DFT results

r²SCAN predicts that the (110) face of tetragonal TiPt2Al [P4/mmm, No. 123] (8.0 Å slab) has an average nearest-neighbor distance ⟨d_NN⟩ of 2.629 Å, a slab thickness between the outermost nuclei of 6.487 Å and a minimum distance between any two atoms of 2.512 Å.

r²SCAN gives the (001) surface of Ta2Al [I41/amd] (6.5 Å film) an average nearest-neighbor distance ⟨d_NN⟩ of 2.809 Å, a slab thickness between the outermost nuclei of 4.311 Å and a minimum distance between any two atoms of 2.808 Å.

r²SCAN gives the (100) face of monoclinic Ti4Nb2CN5 [C2/m, No. 12] (9.1 Å slab) an average nearest-neighbor distance ⟨d_NN⟩ of 2.074 Å, a slab thickness between the outermost nuclei of 7.593 Å and a minimum distance between any two atoms of 1.996 Å.

PBEsol gives the (010) face of monoclinic Co2Ag3Al3 [Cm, No. 8] (5.7 Å slab) an average nearest-neighbor distance ⟨d_NN⟩ of 2.445 Å, a slab thickness between the outermost nuclei of 6.187 Å and a minimum distance between any two atoms of 2.264 Å.

HSE06 predicts that the (010) face of monoclinic AlNbO4 [C2/c, No. 15] (15.1 Å slab) has an average nearest-neighbor distance ⟨d_NN⟩ of 1.830 Å, a slab thickness between the outermost nuclei of 14.46 Å and a minimum distance between any two atoms of 1.734 Å.

r²SCAN gives the (100) surface of BaSr3Sb2O [I4mm] (5.0 Å film) an average nearest-neighbor distance ⟨d_NN⟩ of 2.808 Å, a slab thickness between the outermost nuclei of 4.813 Å and a minimum distance between any two atoms of 2.381 Å.

r²SCAN+D3(BJ) predicts that a two-dimensional crystal of monoclinic BiIn3Sb2Te9 [Cm, No. 8] (1L) has an average nearest-neighbor distance ⟨d_NN⟩ of 2.951 Å, a vertical distance between the top and bottom atoms of 7.259 Å, an a of 4.265 Å and a cell parameter along the b axis of 22.15 Å.

r²SCAN gives the (001) face of monoclinic Pd2Au3In2 [C2/m, No. 12] (13.2 Å slab) an average nearest-neighbor distance ⟨d_NN⟩ of 2.787 Å, a slab thickness between the outermost nuclei of 11.88 Å and a minimum distance between any two atoms of 2.778 Å.

PBEsol gives the (11-20) surface of V2CS [R-3m] (4.6 Å film) an average nearest-neighbor distance ⟨d_NN⟩ of 2.091 Å, a slab thickness between the outermost nuclei of 3.533 Å and a minimum distance between any two atoms of 1.947 Å.

r²SCAN gives the (001) surface of NaO4I [C2/c] (5.9 Å film) an average nearest-neighbor distance ⟨d_NN⟩ of 1.880 Å, a slab thickness between the outermost nuclei of 4.946 Å and a minimum distance between any two atoms of 1.769 Å.

PBEsol gives the (11-20) face of rhombohedral MnFe3Ni [R3m, No. 160] (8.5 Å slab) (remark: doubtful) an average nearest-neighbor distance ⟨d_NN⟩ of 2.381 Å, a slab thickness between the outermost nuclei of 7.586 Å and a minimum distance between any two atoms of 2.344 Å.

HSE06 gives the (100) face of monoclinic RbKSb2S4 [C2, No. 5] (19.0 Å slab) an average nearest-neighbor distance ⟨d_NN⟩ of 2.616 Å, a slab thickness between the outermost nuclei of 18.22 Å and a minimum distance between any two atoms of 2.397 Å.

r²SCAN gives the (11-20) face of hexagonal TaFeGe [P6_3mc, No. 186] (4.1 Å slab) an average nearest-neighbor distance ⟨d_NN⟩ of 2.648 Å, a slab thickness between the outermost nuclei of 2.632 Å and a minimum distance between any two atoms of 2.613 Å.

r²SCAN predicts that the (101) face of tetragonal Ca4SnP [P4/mmm, No. 123] (16.4 Å slab) has an average nearest-neighbor distance ⟨d_NN⟩ of 3.041 Å, a slab thickness between the outermost nuclei of 14.69 Å and a minimum distance between any two atoms of 2.954 Å.

r²SCAN gives the (110) surface of HfTiTaPd [P4mm] (6.8 Å film) an average nearest-neighbor distance ⟨d_NN⟩ of 2.708 Å, a slab thickness between the outermost nuclei of 4.813 Å and a minimum distance between any two atoms of 2.593 Å.

PBEsol gives a thin film exposing the (110) face of Ru4CuAl5 (around 9 Å thick, {310} surface in the parent cubic setting, substitutional Pt on the outermost Ru sites) an average nearest-neighbor distance ⟨d_NN⟩ of 2.504 Å, a vertical distance between the top and bottom atoms of 8.180 Å and a distance from a substituted site to the nearest host atom in the film of 2.510 Å.